First-principles data

At the transition-state theory on r2SCAN+rVV10 level, (dimethylamino)dimethyl(3,3,3-trifluoropropyl)silane adsorbed on methylated amorphous SiO2 (a model of SiOCH), with 2.8 Si-CH3 and 1.4 OH per nm² (1.45 nm² cell, gas at 10 Pa) (remark: not checked against measurements; one patch of a glass that a learned potential made; the slab may have a lower form) shows a log10 of the equilibrium fractional coverage by the intact molecule, ignoring reactions (250 °C) of -6.6.